Relaxed structures from a DFT study of SiH2CH3 adsorbed on Si-terminated TaSi2(10-12) precovered with 7.9 CH3 per nm²

They can include metastable forms and reference structures, such as a clean host or a free molecule. Learned potentials proposed many of the starting structures, and made any amorphous part.

A slab (C13H41Si61Ta27), relaxed in rev-vdW-DF2 with the first 45 atoms held:
142
Lattice="14.3049 0 0 -4.6427 10.6756 0 0 0 25" pbc="T T F"
Si 10.787 1.638 6
Si 6.519 2.264 6.038
Si -0.298 5.197 6
Si 9.74 5.822 6.038
Si 2.923 8.755 6
Si -1.344 9.381 6.038
Si 13.721 0.529 6.488
Si 2.636 4.087 6.488
Si 5.857 7.646 6.488
Ta 8.317 0.564 6.88
Si 4.068 1.101 6.86
Ta 11.538 4.123 6.88
Si 7.289 4.66 6.86
Ta 0.454 7.681 6.88
Si 10.509 8.218 6.86
Ta 0.257 3.004 7.31
Ta 3.478 6.563 7.31
Ta 6.698 10.121 7.31
Ta 1.67 0.107 7.74
Ta 4.891 3.665 7.74
Ta 8.112 7.224 7.74
Si 9.069 3.049 7.759
Si -2.015 6.607 7.759
Si 1.205 10.166 7.759
Si 12.182 1.921 8.132
Si 1.098 5.48 8.132
Si 4.319 9.038 8.132
Si 6.761 2.045 8.581
Si 2.493 2.671 8.62
Si 9.981 5.604 8.581
Si 5.714 6.229 8.62
Si -1.103 9.162 8.581
Si 8.935 9.788 8.62
Si 9.695 0.936 9.069
Si -1.389 4.494 9.069
Si 1.831 8.053 9.069
Si 0.042 1.508 9.442
Si 3.263 5.067 9.442
Si 6.483 8.625 9.442
Ta 4.291 0.971 9.461
Ta 7.512 4.53 9.461
Ta 10.733 8.088 9.461
Ta 10.536 3.411 9.891
Ta -0.548 6.97 9.891
Ta 2.672 10.528 9.891
Ta 4.068 7.624 10.237
Ta 11.966 0.517 10.349
Si 5.062 3.481 10.304
Ta 0.877 4.093 10.316
Si 8.277 7.026 10.315
Si -2.828 10.556 10.295
Si 8.181 2.318 10.686
Si 11.416 5.89 10.665
Si 0.328 9.419 10.685
Si 1.684 6.667 11.142
Si 4.915 10.199 11.13
Si 5.922 6.035 11.237
Si 2.691 2.504 11.283
Si 12.786 3.065 11.25
Si 9.104 9.587 11.404
Si 5.708 1.391 11.721
Si 8.845 4.951 11.76
Si -2.201 8.49 11.839
Ta 3.506 5.006 11.936
Ta 0.332 1.407 11.977
Ta 6.673 8.501 11.953
Si 10.382 1.88 12.19
Si -0.729 5.545 12.163
Si 2.515 9.026 12.233
Ta 3.336 0.259 12.285
Ta 6.54 3.807 12.372
Ta 9.801 7.295 12.376
Ta 11.131 4.476 12.726
Ta 7.974 0.853 12.81
Si 4.307 7.426 12.795
Si 1.155 4.184 12.935
Ta 0.129 8.035 12.899
Si 12.068 0.169 13.126
Si 4.175 2.812 13.235
Si -3.619 9.951 13.305
Si 7.425 6.433 13.382
Si 8.886 3.178 13.576
Si 0.89 10.447 13.56
Si 2.122 6.464 13.748
Si -2.209 6.74 13.713
Si 4.984 9.653 13.687
H 11.759 2.771 14.193
Si -0.05 2.602 14.283
H 6.105 4.215 14.392
H -1.733 4.435 14.413
H 9.645 7.596 14.546
C 6.42 5.29 14.602
H 8.169 0.955 14.743
C 12.546 3.362 14.709
H 5.457 5.775 14.822
C 8.745 6.963 14.757
C 12.208 0.272 15.057
C 3.728 2.733 15.099
H 2.771 3.245 15.233
C 0.23 8.216 15.214
C -3.485 9.775 15.205
Si 6.65 0.85 15.295
H 8.1 7.649 15.333
H 13.118 0.752 15.421
H 9.093 6.156 15.408
H -2.468 9.419 15.432
H 7.577 9.908 15.415
H 11.334 0.773 15.499
H 3.657 1.711 15.494
C 9.256 3.438 15.453
H 7.008 5.186 15.525
C 5.017 9.133 15.541
H 1.05 0.095 15.648
C 2.501 6.094 15.591
C -2.274 6.526 15.634
H 1.175 8.634 15.59
H -0.567 8.884 15.582
H 6.329 2.258 15.656
H 4.485 3.278 15.682
H 9.868 4.315 15.706
H 3.392 5.459 15.68
H 0.113 7.254 15.729
H 5.858 8.449 15.732
H 10.098 9.105 15.691
H 9.804 2.545 15.791
H 12.299 3.361 15.782
H 4.089 8.591 15.769
H 11.122 5.988 15.933
H 8.314 3.494 16.021
H -1.407 5.936 15.966
C 0.598 2.477 16.088
H 1.653 5.575 16.065
H 1.536 1.937 16.238
H 2.672 7.023 16.154
H -2.249 7.479 16.174
H 5.092 9.991 16.225
H 0.73 3.501 16.478
H -0.179 2.001 16.707
H 2.564 9.607 16.875
C 2.271 10.659 16.953
H 5.968 0.034 17.514
H 7.684 0.522 17.529

A slab (C13H41Si61Ta27), relaxed in rev-vdW-DF2 with the first 45 atoms held:
142
Lattice="14.3049 0 0 -4.6427 10.6756 0 0 0 25" pbc="T T F"
Si 10.787 1.638 6
Si 6.519 2.264 6.038
Si -0.298 5.197 6
Si 9.74 5.822 6.038
Si 2.923 8.755 6
Si -1.344 9.381 6.038
Si 13.721 0.529 6.488
Si 2.636 4.087 6.488
Si 5.857 7.646 6.488
Ta 8.317 0.564 6.88
Si 4.068 1.101 6.86
Ta 11.538 4.123 6.88
Si 7.289 4.66 6.86
Ta 0.454 7.681 6.88
Si 10.509 8.218 6.86
Ta 0.257 3.004 7.31
Ta 3.478 6.563 7.31
Ta 6.698 10.121 7.31
Ta 1.67 0.107 7.74
Ta 4.891 3.665 7.74
Ta 8.112 7.224 7.74
Si 9.069 3.049 7.759
Si -2.015 6.607 7.759
Si 1.205 10.166 7.759
Si 12.182 1.921 8.132
Si 1.098 5.48 8.132
Si 4.319 9.038 8.132
Si 6.761 2.045 8.581
Si 2.493 2.671 8.62
Si 9.981 5.604 8.581
Si 5.714 6.229 8.62
Si -1.103 9.162 8.581
Si 8.935 9.788 8.62
Si 9.695 0.936 9.069
Si -1.389 4.494 9.069
Si 1.831 8.053 9.069
Si 0.042 1.508 9.442
Si 3.263 5.067 9.442
Si 6.483 8.625 9.442
Ta 4.291 0.971 9.461
Ta 7.512 4.53 9.461
Ta 10.733 8.088 9.461
Ta 10.536 3.411 9.891
Ta -0.548 6.97 9.891
Ta 2.672 10.528 9.891
Ta 4.066 7.627 10.237
Ta 11.961 0.519 10.343
Si 5.056 3.477 10.296
Ta 0.875 4.093 10.318
Si 8.278 7.034 10.312
Si -2.825 10.556 10.295
Si 8.187 2.315 10.683
Si 11.406 5.878 10.68
Si 0.329 9.418 10.69
Si 1.682 6.663 11.141
Si 4.915 10.207 11.134
Si 5.926 6.053 11.236
Si 2.691 2.504 11.283
Si 12.78 3.07 11.265
Si 9.118 9.587 11.365
Si 5.714 1.391 11.724
Si 8.838 4.96 11.756
Ta 3.517 5.008 11.934
Si -2.2 8.481 11.857
Ta 6.682 8.522 11.945
Ta 0.33 1.396 11.974
Si 10.41 1.893 12.187
Si -0.747 5.545 12.158
Si 2.513 9.03 12.236
Ta 3.335 0.259 12.29
Ta 6.525 3.817 12.354
Ta 9.785 7.309 12.38
Ta 7.979 0.849 12.826
Ta 11.115 4.464 12.777
Si 4.306 7.428 12.788
Si 1.179 4.192 12.934
Ta 0.13 8.027 12.906
Si 12.143 0.213 13.111
Si 4.186 2.806 13.228
Si -3.622 9.945 13.304
Si 7.428 6.481 13.391
Si 8.833 3.174 13.482
Si 0.885 10.453 13.579
Si -2.245 6.752 13.747
Si 4.99 9.631 13.693
Si 2.141 6.473 13.753
H 11.888 2.807 14.183
Si 0.047 2.571 14.288
H 6.089 4.288 14.371
H -1.579 4.451 14.393
H 9.563 7.779 14.516
C 6.413 5.353 14.603
H 8.279 0.922 14.725
C 12.679 3.387 14.711
H 5.453 5.847 14.816
C 8.692 7.122 14.767
C 12.087 0.388 15.043
H 10.366 4.633 15.014
C 3.806 2.737 15.102
C 9.573 3.849 15.112
C 0.235 8.17 15.218
C -3.504 9.812 15.215
Si 6.804 0.601 15.345
H 2.811 3.164 15.255
H 8.02 7.83 15.278
H 11.123 0.8 15.378
H 12.888 0.993 15.471
H 3.839 1.725 15.527
H 6.985 5.243 15.536
H 9.063 6.385 15.487
C 5.046 9.088 15.544
H 7.539 10.047 15.451
H -2.527 10.229 15.512
H 4.518 3.374 15.645
C 2.509 6.08 15.592
H 1.178 8.574 15.609
H -3.584 8.808 15.64
H -0.563 8.847 15.566
H 10.016 3.014 15.672
H 8.794 4.323 15.725
H 3.404 5.448 15.676
C -2.298 6.638 15.676
H 0.092 7.204 15.719
H 5.915 8.434 15.708
H -4.284 10.435 15.668
H 12.419 3.405 15.78
H 4.141 8.512 15.782
H 1.66 5.546 16.047
H -1.565 5.885 16.003
H 11.016 6.309 16.016
C 0.709 2.358 16.074
H 6.58 2.994 16.119
H 1.595 1.728 16.178
H 2.668 7.001 16.172
H -2.047 7.571 16.19
H 5.099 9.935 16.243
H 2.539 10.082 16.156
H 0.931 3.351 16.498
C 6.655 2.009 16.591
H -0.093 1.924 16.693
H 7.565 1.986 17.212
H 5.787 1.864 17.25

A slab (C13H41Si61Ta27), relaxed in rev-vdW-DF2 with the first 45 atoms held:
142
Lattice="14.3049 0 0 -4.6427 10.6756 0 0 0 25" pbc="T T F"
Si 10.787 1.638 6
Si 6.519 2.264 6.038
Si -0.298 5.197 6
Si 9.74 5.822 6.038
Si 2.923 8.755 6
Si -1.344 9.381 6.038
Si 13.721 0.529 6.488
Si 2.636 4.087 6.488
Si 5.857 7.646 6.488
Ta 8.317 0.564 6.88
Si 4.068 1.101 6.86
Ta 11.538 4.123 6.88
Si 7.289 4.66 6.86
Ta 0.454 7.681 6.88
Si 10.509 8.218 6.86
Ta 0.257 3.004 7.31
Ta 3.478 6.563 7.31
Ta 6.698 10.121 7.31
Ta 1.67 0.107 7.74
Ta 4.891 3.665 7.74
Ta 8.112 7.224 7.74
Si 9.069 3.049 7.759
Si -2.015 6.607 7.759
Si 1.205 10.166 7.759
Si 12.182 1.921 8.132
Si 1.098 5.48 8.132
Si 4.319 9.038 8.132
Si 6.761 2.045 8.581
Si 2.493 2.671 8.62
Si 9.981 5.604 8.581
Si 5.714 6.229 8.62
Si -1.103 9.162 8.581
Si 8.935 9.788 8.62
Si 9.695 0.936 9.069
Si -1.389 4.494 9.069
Si 1.831 8.053 9.069
Si 0.042 1.508 9.442
Si 3.263 5.067 9.442
Si 6.483 8.625 9.442
Ta 4.291 0.971 9.461
Ta 7.512 4.53 9.461
Ta 10.733 8.088 9.461
Ta 10.536 3.411 9.891
Ta -0.548 6.97 9.891
Ta 2.672 10.528 9.891
Ta 4.068 7.624 10.238
Ta 11.967 0.517 10.349
Si 5.062 3.482 10.304
Ta 0.878 4.093 10.316
Si 8.279 7.027 10.316
Si -2.828 10.556 10.295
Si 8.181 2.318 10.686
Si 11.416 5.89 10.665
Si 0.329 9.419 10.684
Si 1.683 6.667 11.143
Si 4.914 10.198 11.129
Si 12.785 3.065 11.25
Si 5.921 6.035 11.238
Si 2.692 2.505 11.282
Si 9.103 9.588 11.412
Si 5.708 1.392 11.72
Si 8.844 4.952 11.76
Si -2.201 8.491 11.838
Ta 3.505 5.006 11.937
Ta 0.335 1.41 11.975
Ta 6.672 8.499 11.952
Si 10.38 1.88 12.19
Si -0.729 5.544 12.163
Si 2.514 9.026 12.232
Ta 3.337 0.26 12.283
Ta 6.541 3.807 12.372
Ta 9.802 7.295 12.379
Ta 11.131 4.475 12.725
Ta 7.973 0.853 12.809
Si 4.305 7.426 12.796
Si 1.153 4.181 12.936
Ta 0.127 8.036 12.899
Si 12.048 0.161 13.13
Si 4.175 2.813 13.236
Si -3.613 9.957 13.302
Si 7.429 6.437 13.383
Si 8.886 3.178 13.577
Si 0.89 10.448 13.559
Si 2.12 6.462 13.749
Si -2.205 6.735 13.716
Si 4.983 9.655 13.687
H 11.757 2.753 14.195
Si -0.051 2.593 14.284
H 6.11 4.22 14.393
H -1.737 4.42 14.398
C 6.426 5.294 14.605
H 9.648 7.611 14.554
H 8.166 0.956 14.743
C 12.542 3.349 14.705
H 5.464 5.78 14.826
C 8.753 6.969 14.759
C 12.223 0.256 15.058
C 3.725 2.732 15.098
H 2.766 3.24 15.23
C 0.228 8.22 15.215
C -3.471 9.768 15.199
Si 6.646 0.853 15.294
H 8.101 7.647 15.336
H 13.16 0.698 15.405
H 9.107 6.162 15.408
H -2.515 9.272 15.416
H 7.555 9.893 15.415
H 11.379 0.792 15.516
H 3.658 1.709 15.494
C 9.253 3.433 15.455
H 7.015 5.189 15.527
C 5.011 9.14 15.542
H 1.21 0.094 15.64
H 6.326 2.262 15.65
C 2.498 6.093 15.592
C -2.259 6.494 15.635
H 1.173 8.638 15.59
H -0.568 8.89 15.582
H 4.479 3.28 15.682
H 9.863 4.31 15.711
H 3.39 5.458 15.681
H 0.11 7.259 15.731
H 5.842 8.444 15.736
H 10.027 9.206 15.691
H 9.801 2.54 15.792
H 12.297 3.36 15.778
H 4.074 8.613 15.772
H 11.14 5.948 15.931
H 8.31 3.488 16.021
H -1.389 5.901 15.951
C 0.59 2.471 16.091
H 1.651 5.574 16.067
H 1.536 1.947 16.247
H 2.67 7.022 16.154
H -2.233 7.437 16.194
H 5.098 10 16.222
H 0.701 3.495 16.486
H -0.183 1.978 16.703
H 2.548 9.614 16.883
C 2.262 10.668 16.956
H 5.959 0.051 17.515
H 7.678 0.528 17.529

A slab (C13H41Si61Ta27), relaxed in rev-vdW-DF2 with the first 45 atoms held:
142
Lattice="14.3049 0 0 -4.6427 10.6756 0 0 0 25" pbc="T T F"
Si 10.787 1.638 6
Si 6.519 2.264 6.038
Si -0.298 5.197 6
Si 9.74 5.822 6.038
Si 2.923 8.755 6
Si -1.344 9.381 6.038
Si 13.721 0.529 6.488
Si 2.636 4.087 6.488
Si 5.857 7.646 6.488
Ta 8.317 0.564 6.88
Si 4.068 1.101 6.86
Ta 11.538 4.123 6.88
Si 7.289 4.66 6.86
Ta 0.454 7.681 6.88
Si 10.509 8.218 6.86
Ta 0.257 3.004 7.31
Ta 3.478 6.563 7.31
Ta 6.698 10.121 7.31
Ta 1.67 0.107 7.74
Ta 4.891 3.665 7.74
Ta 8.112 7.224 7.74
Si 9.069 3.049 7.759
Si -2.015 6.607 7.759
Si 1.205 10.166 7.759
Si 12.182 1.921 8.132
Si 1.098 5.48 8.132
Si 4.319 9.038 8.132
Si 6.761 2.045 8.581
Si 2.493 2.671 8.62
Si 9.981 5.604 8.581
Si 5.714 6.229 8.62
Si -1.103 9.162 8.581
Si 8.935 9.788 8.62
Si 9.695 0.936 9.069
Si -1.389 4.494 9.069
Si 1.831 8.053 9.069
Si 0.042 1.508 9.442
Si 3.263 5.067 9.442
Si 6.483 8.625 9.442
Ta 4.291 0.971 9.461
Ta 7.512 4.53 9.461
Ta 10.733 8.088 9.461
Ta 10.536 3.411 9.891
Ta -0.548 6.97 9.891
Ta 2.672 10.528 9.891
Ta 11.942 0.511 10.277
Si 5.022 3.458 10.318
Ta 0.852 4.028 10.301
Si 8.272 7.01 10.333
Si -2.832 10.555 10.298
Ta 4.083 7.666 10.374
Si 8.124 2.309 10.686
Si 11.379 5.856 10.686
Si 0.276 9.436 10.664
Si 9.14 9.569 11.088
Si 4.96 10.243 11.103
Si 12.78 3.042 11.202
Si 5.935 6.061 11.16
Si 1.742 6.66 11.193
Si 2.687 2.418 11.259
Si -2.214 8.423 11.684
Si 5.667 1.34 11.758
Si 8.824 4.957 11.825
Ta 0.189 1.277 12.04
Si 10.221 1.928 12.019
Ta 6.774 8.61 12.005
Si 2.402 9.007 12.047
Ta 3.507 4.93 12.068
Si -0.724 5.407 12.192
Ta 3.306 0.17 12.354
Ta 6.496 3.776 12.408
Ta 9.702 7.408 12.48
Ta 7.978 0.765 12.772
Si 1.186 3.906 12.839
Ta 11.113 4.359 12.76
Ta 0.039 7.949 12.765
Si 4.449 8.746 13.248
Si 12.175 1.83 13.313
Si 4.143 2.657 13.339
Si 7.296 6.432 13.347
Si -3.546 9.734 13.252
Si -2.301 6.695 13.532
Si 0.962 10.256 13.535
H 3.973 6.067 13.55
Si 8.38 9.977 13.646
Si 8.741 3.164 13.69
Si 1.525 6.069 13.75
Si 10.41 0.042 13.903
H 0.386 1.616 14.115
Si 5.343 5.264 14.095
C 0.885 2.622 14.229
H 6.31 3.701 14.23
H 3.085 0.254 14.479
H 1.853 2.396 14.681
H 9.452 7.17 14.707
C -2.47 10.307 14.747
H 7.628 0.814 14.832
C 11.944 3.055 14.84
H 11.61 4.153 14.77
C 8.484 6.611 14.874
C 6.592 0.351 14.992
H 0.265 3.124 14.98
H -0.43 7.94 14.968
C 3.993 8.176 15.026
C -1.322 7.241 15.085
H 3.292 7.338 15.054
C 4.023 2.54 15.286
H 8.777 5.671 15.346
H 1.575 0.324 15.354
H 12.872 3.162 15.417
H -2.061 9.525 15.388
H 6.033 1.168 15.456
H 11.195 2.594 15.493
C 8.766 3.319 15.633
C 1.566 5.63 15.64
H -0.924 6.34 15.566
H 7.949 7.253 15.592
H 4.911 7.883 15.55
H 3.537 9.001 15.584
C 8.638 9.97 15.576
H 3.68 1.569 15.664
H 5.013 2.725 15.717
H 3.354 3.312 15.689
H 2.135 10.243 15.74
H -1.985 7.753 15.796
H 9.589 9.481 15.828
C 5.664 10.664 15.842
H 2.435 5.012 15.893
H 0.67 5.052 15.917
H 13.299 0.317 15.989
H 7.784 3.676 15.971
H 9.537 3.985 16.043
C 5.277 5.367 16.002
H 8.926 2.323 16.07
H 7.842 9.418 16.087
H 9.284 0.246 16.155
H 10.999 0.7 16.312
H 5.902 6.214 16.321
H 1.584 6.539 16.261
H 5.88 9.669 16.251
H 4.273 5.524 16.412
H 5.7 4.461 16.455

A slab (C12H36Si60Ta27), relaxed in rev-vdW-DF2 with the first 45 atoms held:
135
Lattice="14.3049 0 0 -4.6427 10.6756 0 0 0 25" pbc="T T F"
Si 10.787 1.638 6
Si 6.519 2.264 6.038
Si -0.298 5.197 6
Si 9.74 5.822 6.038
Si 2.923 8.755 6
Si -1.344 9.381 6.038
Si 13.721 0.529 6.488
Si 2.636 4.087 6.488
Si 5.857 7.646 6.488
Ta 8.317 0.564 6.88
Si 4.068 1.101 6.86
Ta 11.538 4.123 6.88
Si 7.289 4.66 6.86
Ta 0.454 7.681 6.88
Si 10.509 8.218 6.86
Ta 0.257 3.004 7.31
Ta 3.478 6.563 7.31
Ta 6.698 10.121 7.31
Ta 1.67 0.107 7.74
Ta 4.891 3.665 7.74
Ta 8.112 7.224 7.74
Si 9.069 3.049 7.759
Si -2.015 6.607 7.759
Si 1.205 10.166 7.759
Si 12.182 1.921 8.132
Si 1.098 5.48 8.132
Si 4.319 9.038 8.132
Si 6.761 2.045 8.581
Si 2.493 2.671 8.62
Si 9.981 5.604 8.581
Si 5.714 6.229 8.62
Si -1.103 9.162 8.581
Si 8.935 9.788 8.62
Si 9.695 0.936 9.069
Si -1.389 4.494 9.069
Si 1.831 8.053 9.069
Si 0.042 1.508 9.442
Si 3.263 5.067 9.442
Si 6.483 8.625 9.442
Ta 4.291 0.971 9.461
Ta 7.512 4.53 9.461
Ta 10.733 8.088 9.461
Ta 10.536 3.411 9.891
Ta -0.548 6.97 9.891
Ta 2.672 10.528 9.891
Ta 4.065 7.623 10.24
Si 5.061 3.478 10.303
Ta 0.879 4.086 10.321
Si 8.278 7.027 10.325
Si -2.82 10.561 10.302
Ta 11.975 0.516 10.366
Si 8.173 2.329 10.668
Si 11.419 5.886 10.671
Si 0.328 9.427 10.677
Si 1.683 6.667 11.144
Si 4.914 10.198 11.118
Si 5.912 6.022 11.238
Si 2.702 2.487 11.279
Si 12.78 3.061 11.258
Si 9.083 9.602 11.485
Si 5.661 1.416 11.7
Si 8.844 4.943 11.762
Si -2.209 8.487 11.831
Ta 3.498 4.99 11.948
Ta 0.35 1.427 11.974
Ta 6.651 8.485 11.965
Si 10.339 1.881 12.196
Si -0.722 5.548 12.176
Si 2.5 9.008 12.188
Ta 3.374 0.238 12.287
Ta 6.55 3.799 12.376
Ta 9.804 7.287 12.393
Ta 7.907 0.861 12.729
Ta 11.126 4.474 12.735
Si 4.302 7.425 12.806
Si 1.153 4.167 12.941
Ta 0.123 8.074 12.917
Si 11.849 0.105 13.185
Si 4.203 2.789 13.243
Si -3.576 9.983 13.319
Si 7.431 6.432 13.389
Si 8.858 3.136 13.62
Si 1.029 10.493 13.553
Si 2.101 6.456 13.739
Si -2.193 6.731 13.725
Si 4.877 9.674 13.706
H 11.753 2.728 14.213
Si -0.047 2.587 14.286
H 6.092 4.225 14.399
H -1.749 4.395 14.417
C 6.442 5.286 14.619
H 9.656 7.607 14.573
C 12.539 3.322 14.721
C 8.782 6.933 14.762
H 5.495 5.789 14.867
C 12.241 0.205 15.075
C 4.06 2.404 15.121
C 0.29 8.278 15.225
C -3.442 9.775 15.215
H 13.248 0.548 15.325
H 3.46 1.509 15.332
H 9.16 6.11 15.376
H 8.116 7.573 15.368
H -2.504 9.247 15.435
H 5.08 2.2 15.483
C 9.175 3.27 15.521
H 7.049 5.158 15.526
H 7.489 9.852 15.451
H 11.504 0.832 15.597
H 3.355 5.387 15.621
C 2.493 6.067 15.572
C -2.212 6.476 15.642
H 1.212 8.762 15.594
H -0.54 8.917 15.569
C 4.792 9.28 15.586
H 1.271 0.097 15.667
H 3.64 3.259 15.67
H 10.036 9.237 15.698
H 9.719 2.36 15.817
H 12.301 3.329 15.796
H 0.211 7.325 15.765
H 3.758 8.98 15.816
H 9.761 4.138 15.857
H -1.312 5.915 15.935
H 5.473 8.466 15.882
C 0.685 2.516 16.049
H 11.213 5.894 15.954
H 1.717 2.166 16.115
H 8.21 3.267 16.051
H 1.637 5.584 16.067
H 2.734 6.984 16.13
H -2.208 7.417 16.205
H 5.018 10.174 16.187
H 0.643 3.532 16.476
H 0.055 1.874 16.686
